Task: estimate the r²SCAN result for Si substituting for Ga (next to 4 Ir) in Ir2RhGa6 (P-3m1) (1 in 24).
Answer: a-axis lattice constant 4.150 Å, c 10.11 Å, average nearest-neighbor distance at the 4-coordinate dopant site 2.416 Å and ΔV_atom/V_atom -0.414 %

Task: estimate the r²SCAN result for Br_S (1-fold site) in monoclinic Tl₂PbZrS₄ (C2/c) (6.25% Br substitution).
Answer: a-axis lattice constant 15.79 Å, b lattice parameter 8.292 Å, c 6.808 Å, average distance from the dopant site to its nearest neighbor 2.888 Å and ΔV_atom/V_atom 1.607 %

Task: estimate the HSE06 result for monoclinic LaAuO₃ (P2₁/m).
Answer: a-axis lattice constant 3.980 Å, b lattice parameter 6.586 Å, c 6.182 Å, density 8.116 g/cc, average distance from each atom to its closest neighbor 2.071 Å and conventional unit-cell parameter β 104.2 degrees

Q: What does r²SCAN give for W_Ag in chalcopyrite AgGaTe₂ (substituted fraction x = 1/8)?
A: The a-axis lattice constant is 6.336 Å, the c is 12.31 Å, the average nearest-neighbor distance at the 4-coordinate dopant site is 2.603 Å and the ΔV_atom/V_atom is 0.565 %.